{"formula": "4H-SiC", "sg": "P63mc", "case": "P on C's site next to Ti on Si's site, 4H polytype, charge 0, spin 1/2, on the quasi-cubic site of C and the quasi-cubic site of Si, about Cs symmetry, nucleus: Ti with 4 C at 1.97 to 2.40 Å, 1 P at 2.36 Å and 1 Si at 2.63 Å, part of the defect and with the most spin", "xc": "r2SCAN on HSE06 geometries", "remark": "not fully relaxed", "site spin magnetisation (Voronoi-cell integration) [electrons]": 0.644}